Simulation summary

crystal  symmetry  method  calculated gap's slope with the logarithm of the volume [eV]  gap's slope with pressure [meV per GPa]  calculated least direct gap's slope with the logarithm of the volume [eV]
tetragonal AlTlLi2S4  I-42m  r2SCAN+rVV10  -3.83  82.1  -2.73
scheelite-type silver pertechnetate  -  r2SCAN+rVV10  4.45  -76.1  3.78